[ωB97M-V//r²SCAN+rVV10] α-cristobalite SiO2(101) surface with a single-silanol density of 4.9 nm⁻², reaction O-H* + WF6 → O-WF5* + HF (first ligand exchange), in-plane supercell area 1.63 nm² (remark: not checked against measurements): adsorption energy before reaction (negative if bound) = -0.35 eV, reaction energy from separated reactants to separated products = -0.14 eV, energy of reaction from isolated reactants to isolated products, at the best site identified = -0.21 eV, energy change from separated reactants to products still adsorbed on the surface = -0.29 eV, energy required to desorb the gaseous product = 0.15 eV